Simulation summary

crystal; symmetry; case; theory; remark; result
YAlCu2O2Se2; P4mm; -; WC; -; density of states within about 0.2 eV of the Fermi level 0.092 states/eV per atom
LiAu4; Immm; -; SevenNet-l3i5 (machine-learned potential); -; bulk modulus 101 GPa
TiVMo2O6; No. 146; +2% strain along the [0001] axis, no transverse cell relaxation; r2SCAN meta-GGA; doubtful: a control may not isolate what it is meant to, or may not be quite as described; "density of states within about 0.2 eV of the Fermi level 0.310 states/eV per atom; spin polarisation near the Fermi level -48.68 %; largest spin moment on one atom 1.901 μB; energy relative to the unstrained cell -74.88 meV/atom"
K2CdGe; No. 63; lattice parameters set to K2CdSn values; r2SCAN0; -; calculated band gap 1.04 eV
SnGeBi4Se8; -; two-dimensional (2D) nanosheet; HSE06+D3(BJ); -; calculated smallest direct gap 0.517 eV
MgGaF5; C2/c; -3.6% biaxial strain in the (100) plane; evGW0@r2SCAN; -; calculated band gap 10.89 eV
platinum pernitride (PtN2); No. 205; (001) in-plane biaxial strain of +1.6%; HSE06 hybrid DFT; -; calculated band gap 2.33 eV
K3MoSe4; No. 217; lattice parameters set to K3MoS4 values; r2SCAN meta-GGA; -; magnetic moment 0.12 μB per atom
VFe2Al; Fm-3m; -1% biaxial strain in the (001) plane; r2SCAN meta-GGA; -; "energy relative to the unstrained cell 3.788 meV/atom; mean in-plane stress, positive in tension -5.347 GPa"
InGa3S4; No. 160; -; r2SCAN+D3(BJ); -; hole mass (harmonic mean over directions) 0.449 m_e
Sn3Si3C4Ge2; Cm; -1.6% biaxial strain in the (001) plane; r2SCAN meta-GGA; -; "longest distance from C to its first shell of neighbours 2.349 Å; strain normal to the (001) plane 0.842 %"
Mo2WIr3AlGe2; No. 6; -; optPBE-vdW; doubtful: it includes the strain energy of another functional's geometry; formation energy -0.03 eV per atom